{"formula": "MoAlN", "sg": "No. 129", "case": "in the unit cell of NbAlN", "xc": "PBE", "mean nearest-neighbor separation [Å]": 2.329, "average of the 5 shortest interatomic distances from the Mo site [Å]": 2.182}
{"formula": "ZrMoN2", "sg": "No. 187", "xc": "PBEsol", "density of states within about 0.2 eV of the Fermi energy [states/eV per atom]": 0.576, "⟨vF⟩ [10⁵ m/s]": 2.609}
{"formula": "Sr2Hg4CdTl", "sg": "No. 166", "xc": "PBE", "average volume per atom [Å^3/atom]": 28.4}
{"formula": "titanium monosilicide", "sg": "No. 65", "xc": "r2SCAN", "remark": "without LO-TO splitting", "ω_max(Γ) [1/cm]": 367}